Calculated properties

amorphous phase of InGaZnO₄ (270 K/ps quench), O atom (neighbours Ga at 1.86 Å (which has 4 O), Zn at 2.05 Å (5 O), Ga at 2.06 Å (3 O), In at 2.36 Å (5 O); 2.63 Å from the defect) at an O vacancy (charge 0; the missing O was bonded to 2 In, 1 Ga and 1 Zn; nearest metals Ga at 1.5 Å, Zn at 2.2 Å, In at 2.3 Å, In at 2.8 Å and Ga at 3.3 Å) by r2SCAN meta-GGA (remark: such values missed their lab check; a learned potential made the glass) → NQCC C_Q for ¹⁷O 2.72 MHz, quadrupolar asymmetry 0.67
a-In–Ga–Zn–O with cation ratio In:Ga:Zn = 5:1:3, O atom (bonded to 4 In at 2.08 to 2.31 Å) (the higher in coupling of 2 such), quenched sample no. 3, free of defects by LAK on r2SCAN geometries (remark: such values missed their lab check; a learned potential made the glass) → NQCC C_Q for ¹⁷O 2.81 MHz
amorphous indium zinc oxide with an atomic In:Zn ratio of 1:3, O atom (bonded to 2 In and 2 Zn; to 2 In and 1 Zn without the defect; 3.36 Å from the defect) at an O vacancy (charge 0; the missing O was bonded to 1 In and 3 Zn; nearest metals Zn at 1.7 Å, In at 1.9 Å, Zn at 2.1 Å, Zn at 2.4 Å and Zn at 3.2 Å) by LAK on r2SCAN geometries (remark: such values missed their lab check; a learned potential made the glass; it may ionize in a larger cell; the sign means little, as η is near 1) → NQCC C_Q for ¹⁷O 3.93 MHz
a-In–Ga–Zn–O with cation ratio In:Ga:Zn = 3:1:1, O atom (bonded to 2 In and 2 Zn at 2.00 to 2.30 Å), quenched sample no. 2, free of defects by LAK on r2SCAN geometries (remark: such values missed their lab check; a learned potential made the glass; the sign means little, as η is near 1) → NQCC C_Q for ¹⁷O 1.93 MHz
amorphous In-Ga-Zn oxide (In:Ga:Zn = 1:1:2), O atom (bonded to 3 In and 1 Ga; 3.52 Å from the defect) at an O vacancy (charge +2; the missing O was bonded to 3 In and 1 Zn; nearest metals In at 2.1 Å, In at 2.2 Å, Zn at 2.4 Å, In at 2.8 Å and Zn at 3.5 Å) by HSE06 on r2SCAN geometries (remark: such values missed their lab check; a learned potential made the glass; includes a lasting rearrangement of the glass) → NQCC C_Q for ¹⁷O 1.77 MHz
amorphous In-Ga-Zn oxide (In:Ga:Zn = 1:3:6), O atom (bonded to 4 Zn; 3.68 Å from the defect) at an O vacancy (charge 0; the missing O was bonded to 1 Ga and 3 Zn; nearest metals Ga at 1.6 Å, Zn at 1.6 Å, Zn at 1.9 Å, Zn at 2.5 Å and Zn at 3.3 Å) by r2SCAN meta-GGA (remark: such values missed their lab check; a learned potential made the glass) → NQCC C_Q for ¹⁷O 2.31 MHz, quadrupolar asymmetry 0.85
a-In–Ga–Zn–O with cation ratio In:Ga:Zn = 3:1:2, O atom (bonded to 4 In; 2.75 Å from the defect) at an O vacancy holding one H (charge -1; as H on metal; the missing O was bonded to 3 In and 1 Zn; nearest metals In at 1.7 Å, In at 2.1 Å, In at 2.5 Å, In at 2.7 Å and Zn at 3.7 Å) by r2SCAN meta-GGA (remark: such values missed their lab check; a learned potential made the glass; it may ionize in a larger cell; metals trap two of the electrons, and in HSE06 such forms are almost never as stable as charge +1) → NQCC C_Q for ¹⁷O 2.72 MHz, quadrupolar asymmetry 0.62
a-In–Ga–Zn–O with cation ratio In:Ga:Zn = 2:2:1, O atom (bonded to 3 In and 1 Ga at 1.88 to 2.61 Å), quenched sample no. 1, free of defects by LAK on r2SCAN geometries (remark: such values missed their lab check; a learned potential made the glass) → NQCC C_Q for ¹⁷O -3.40 MHz
amorphous In-Ga-Zn oxide (In:Ga:Zn = 2:1:1), O atom (bonded to 3 Ga and 1 Zn; to 2 Ga and 1 Zn without the defect; 2.48 Å from the defect) at an O vacancy holding two H (charge 0; as two H on metals; the missing O was bonded to 1 In, 1 Ga and 2 Zn; nearest metals In at 1.9 Å, Ga at 2.0 Å, Zn at 2.1 Å, Zn at 2.2 Å and Zn at 3.6 Å) by LAK on r2SCAN geometries (remark: such values missed their lab check; a learned potential made the glass) → NQCC C_Q for ¹⁷O 3.58 MHz
a-In–Ga–Zn–O with cation ratio In:Ga:Zn = 1:3:2, O atom (bonded to 2 Ga and 2 Zn; 3.81 Å from the defect) at interstitial H (charge -1; as a hydroxyl; nearest metals Ga at 2.4 Å, Zn at 2.5 Å, In at 3.1 Å, Ga at 3.4 Å and Zn at 3.7 Å) by LAK on r2SCAN geometries (remark: such values missed their lab check; a learned potential made the glass; it may ionize in a larger cell; metals trap two of the electrons, and in HSE06 such forms are almost never as stable as charge +1) → NQCC C_Q for ¹⁷O 2.86 MHz
a-In–Ga–Zn–O with cation ratio In:Ga:Zn = 10:1:1, O atom (bonded to 3 In and 1 Zn; 3.91 Å from the defect) at an O vacancy (charge 0; the missing O was bonded to 3 In; nearest metals In at 2.0 Å, In at 2.1 Å, In at 2.3 Å, In at 2.9 Å and Zn at 3.2 Å) by r2SCAN meta-GGA (remark: such values missed their lab check; a learned potential made the glass; it may ionize in a larger cell) → NQCC C_Q for ¹⁷O 2.19 MHz, quadrupolar asymmetry 0.60
amorphous In-Ga-Zn oxide (In:Ga:Zn = 4:2:3), O atom (bonded to 3 In and 1 Ga at 1.92 to 2.30 Å), defect-free, quenched sample 4 by r2SCAN with semicore states (remark: such values missed their lab check; a learned potential made the glass) → NQCC C_Q for ¹⁷O 2.19 MHz
amorphous Ga-Zn oxide (Ga:Zn = 1:5), O atom (bonded to 3 Zn; 3.05 Å from the defect) at an O vacancy (charge 0; the missing O was bonded to 4 Zn; nearest metals Zn at 1.5 Å, Zn at 1.7 Å, Zn at 2.0 Å, Zn at 2.1 Å and Zn at 2.8 Å) by LAK on r2SCAN geometries (remark: such values missed their lab check; a learned potential made the glass) → NQCC C_Q for ¹⁷O 4.64 MHz
amorphous In-Ga oxide (In:Ga = 2:1), O atom (bonded to 4 In at 2.13 to 2.28 Å), defect-free, quenched sample 1 by r2SCAN with semicore states (remark: such values missed their lab check; a learned potential made the glass) → NQCC C_Q for ¹⁷O -2.81 MHz
amorphous In-Ga oxide (In:Ga = 1:1), O atom (of a hydroxyl; neighbours Ga at 1.88 Å (which has 4 O), Ga at 1.96 Å (6 O); H at 1.002 Å; 1.0 Å from the defect) at interstitial H (charge -1; as a hydroxyl; nearest metals Ga at 2.4 Å, Ga at 2.4 Å, Ga at 2.6 Å, In at 2.9 Å and In at 3.1 Å) by r2SCAN meta-GGA (remark: such values missed their lab check; a learned potential made the glass; it may ionize in a larger cell; metals trap two of the electrons, and in HSE06 such forms are almost never as stable as charge +1; includes a lasting rearrangement of the glass) → NQCC C_Q for ¹⁷O 5.17 MHz, quadrupolar asymmetry 0.58
amorphous gallium zinc oxide with an atomic Ga:Zn ratio of 5:1, O atom (bonded to 3 Ga at 1.85 to 1.88 Å), quenched sample no. 2, free of defects by HSE06 on r2SCAN geometries (remark: such values missed their lab check; a learned potential made the glass) → NQCC C_Q for ¹⁷O 6.16 MHz
a-In–Ga–Zn–O with cation ratio In:Ga:Zn = 1:2:1, O atom (bonded to 2 In and 1 Ga at 1.85 to 2.11 Å), quenched sample no. 1, free of defects by r2SCAN with semicore states (remark: such values missed their lab check; a learned potential made the glass) → NQCC C_Q for ¹⁷O -4.26 MHz